Computed values

Within DFT-PBE, BaH12Li2Na2Sr3 [P-4m2, tetragonal] is found to have a crystallographic density Dx of 3.056 g/cm3, an average nearest-neighbour interatomic distance of 2.096 Å, an a of 5.662 Å, a cell length c of 8.003 Å, an average distance between Ba and its 12 nearest neighbours of 2.863 Å and an average distance between Sr and its 12 nearest neighbours of 2.822 Å.

Zr10CuAuSn6 [P-31m] was studied in DFT-PBE, where its crystallographic density Dx equals 8.030 g/cm3, its average nearest-neighbour interatomic distance equals 2.882 Å, its a equals 8.724 Å, its cell length c equals 5.915 Å, its average distance between Cu and its 8 nearest neighbours equals 2.809 Å and its average distance between Au and its 8 nearest neighbours equals 2.858 Å.

lithium gallate [P41212, tetragonal] was studied in DFT-PBE, where its crystallographic density Dx equals 3.886 g/cm3, its average nearest-neighbour interatomic distance equals 1.883 Å, its a equals 5.372 Å, its cell length c equals 6.436 Å and its average distance between Ga and its 4 nearest neighbours equals 1.873 Å. As measured, LiGaO2 (orthorhombic, point group mm2, Pna21) has a density of 4.187 g/cm³ (single crystal).

Al2In2KNa3 [P-4m2, tetragonal] was studied in DFT-PBEsol, where its crystallographic density Dx equals 3.385 g/cm3, its average nearest-neighbour interatomic distance equals 3.128 Å, its a equals 5.135 Å, its cell length c equals 7.287 Å, its average distance between Na and its 8 nearest neighbours equals 3.136 Å and its average distance between K and its 8 nearest neighbours equals 3.186 Å.

Within DFT-PBE, AlAs4BGa2 [Pm, monoclinic] is found to have a crystallographic density Dx of 4.693 g/cm3, an average nearest-neighbour interatomic distance of 2.299 Å, an a of 5.563 Å, a b-axis length of 3.883 Å, a cell length c of 7.813 Å and a lattice angle β of the conventional cell of 90.11 deg.

Within DFT-PBE, tin antimonide [Immm, orthorhombic] is found to have a crystallographic density Dx of 6.736 g/cm3, an average nearest-neighbour interatomic distance of 3.092 Å and an average distance between Sb and its 6 nearest neighbours of 3.095 Å. Measurements on SnSb (phase not stated) find a density of 6.94 g/cm³.

Within DFT-PBE, Hf3N4Zr [Pm-3m, cubic] is found to have a crystallographic density Dx of 12.00 g/cm3, an average nearest-neighbour interatomic distance of 2.277 Å, an a of 4.555 Å, an average distance between Zr and its 6 nearest neighbours of 2.277 Å and an average distance between Hf and its 6 nearest neighbours of 2.277 Å.

Within DFT-PBEsol, Fe6GeSi5Zr [P-6m2, hexagonal] (remark: not the ground state) is found to have a crystallographic density Dx of 6.665 g/cm3, an average nearest-neighbour interatomic distance of 2.410 Å, an a of 4.869 Å, a cell length c of 7.758 Å, an average distance between Ge and its 6 nearest neighbours of 2.417 Å and an average distance between Si and its 6 nearest neighbours of 2.443 Å.

Within DFT-PBEsol, C2NNbTaV [Pm, monoclinic] is found to have a crystallographic density Dx of 9.256 g/cm3, an average nearest-neighbour interatomic distance of 2.068 Å, an a of 5.069 Å, a b-axis length of 5.741 Å, a cell length c of 5.134 Å and a lattice angle β of the conventional cell of 119.4 deg.

Ge5Pb2Si3 [C2, monoclinic] was studied in DFT (r2SCAN), where its crystallographic density Dx equals 5.780 g/cm3, its average nearest-neighbour interatomic distance equals 2.467 Å, its a equals 12.96 Å, its b-axis length equals 5.843 Å, its cell length c equals 9.170 Å and its lattice angle β of the conventional cell equals 134.5 deg.

Within DFT-PBEsol, CoFe3Ni4 [Pm, monoclinic] is found to have a crystallographic density Dx of 8.984 g/cm3, an average nearest-neighbour interatomic distance of 2.436 Å, an a of 4.910 Å, a b-axis length of 4.032 Å, a cell length c of 4.936 Å and a lattice angle β of the conventional cell of 119.3 deg.

Within DFT-PBEsol, Ge3Pd4Si [Pm, monoclinic] is found to have a crystallographic density Dx of 8.991 g/cm3, an average nearest-neighbour interatomic distance of 2.469 Å, an a of 5.686 Å, a b-axis length of 3.526 Å, a cell length c of 6.187 Å and a lattice angle β of the conventional cell of 90.04 deg.

Within DFT-PBEsol, InGa3Al4P6As2 [Pm] is found to have a crystallographic density Dx of 3.704 g/cm3, an average nearest-neighbour interatomic distance of 2.379 Å, an a of 6.816 Å, a b-axis length of 3.930 Å, a cell length c of 13.04 Å and a lattice angle β of the conventional cell of 99.99 deg.

Al4Pt3 [C2/m, monoclinic] was studied in DFT-PBE, where its crystallographic density Dx equals 9.260 g/cm3, its average nearest-neighbour interatomic distance equals 2.475 Å, its a equals 12.08 Å, its b-axis length equals 3.669 Å, its cell length c equals 6.070 Å and its lattice angle β of the conventional cell equals 112.4 deg.

HgLi8Na4Pb3 [Pm-3m, cubic] was studied in DFT (r2SCAN), where its crystallographic density Dx equals 4.775 g/cm3, its average nearest-neighbour interatomic distance equals 2.949 Å, its a equals 6.961 Å, its average distance between Pb and its 8 nearest neighbours equals 2.973 Å and its average distance between Hg and its 8 nearest neighbours equals 3.146 Å.

NbO6S2TaW2 [Cm, monoclinic] was studied in DFT (r2SCAN), where its crystallographic density Dx equals 8.422 g/cm3, its average nearest-neighbour interatomic distance equals 2.054 Å, its a equals 7.788 Å, its b-axis length equals 6.653 Å, its cell length c equals 6.102 Å and its lattice angle β of the conventional cell equals 90.33 deg.